VGeP (space group P4/nmm) was studied in PET-MAD-S 1.6 (machine-learned potential), where its cell volume per atom equals 14 Å3/atom.
cubic GeP2 (space group Pa-3) (8 GPa) was studied in PBEsol, where its cell volume per atom equals 16 Å3/atom.